Simulation summary

Formula, Case, Theory, Remark, Result
amorphous Ga-Zn-O with Ga:Zn = 1:2, "Zn atom (bonded to 5 O; 3.61 Å from the defect) at an O vacancy holding one H (charge +1; as H on metal; the missing O was bonded to 1 Ga and 3 Zn; nearest metals Zn at 1.8 Å, Zn at 1.9 Å, Zn at 2.8 Å, Ga at 3.0 Å and Zn at 3.2 Å)", LAK on r2SCAN geometries, such values missed their lab check; a learned potential made the glass; includes a lasting rearrangement of the glass, C_Q (e²qQ/h) of ⁶⁷Zn 14.8 MHz
"single Ti interstitial in amorphous SiOₓ, x = 1.5", "charge state q = +1, lowest-energy site per supercell, averaged over supercells", r2SCAN, this method missed its lab check; the glass is a bond-switching model; charge or spin leaves the guest in some cells, nearest-neighbor distance of Ti 1.95 Å
α-cristobalite SiO2(101) slab with 4.9 single Si–OH groups per square nanometer of surface, "reaction O-Si(SiCl3)Cl2* + glycol → O-Si(SiCl3)Cl(OCH2CH2OH)* + HCl (co-reactant's ligand exchange; following O-H* + Si2Cl6 → O-Si(SiCl3)Cl2* + HCl; the grafted Si is bonded to one O of the surface; SiCl3 = trichlorosilyl), simulation cell of area 1.63 nm²", r2SCAN+rVV10, -, new Si-O bond length in the product 1.63 Å; new H-O bond length in the product 0.98 Å
hexagonal GaN, "calcium–zinc defect pair (Ca_Ga–Zn_Ga), ground-state configuration in each charge state", HSE06, not checked against measurements, "defect relaxation volume in charge state -1 at EF = E_VBM 12.6 Å3; ΔV_rel (q = -1, EF = EC) 6.5 Å3; change in formation energy per unit tensile biaxial strain in the (001) plane for charge state -1 with the Fermi level at the valence band maximum -270 meV/%; lowest slope of formation energy vs. tensile strain among defect orientations, uniaxial stress along [100], charge -1, Fermi level at the valence band maximum -92 meV/%; maximum strain derivative of the defect formation energy over orientations, uniaxial tension along [100], charge state -1, Fermi level at the VBM -91 meV/%"